DFT results

Nd3SrN (space group Pm-3m)
functional: PBEsol+U+SOC
electronic density of states near the Fermi level (within about 0.2 eV): 1.154 states/eV per atom
maximum spin magnetic moment on a single atom: 2.977 μB
largest absolute orbital contribution to an atom's magnetic moment: 3.809 μB

tetragonal Pt2MgGa intermetallic (space group P4/mmm, no. 123), lattice fixed to that of Pt2AgGa
functional: r²SCAN
electronic density of states near the Fermi level (within about 0.2 eV): 0.233 states/eV per atom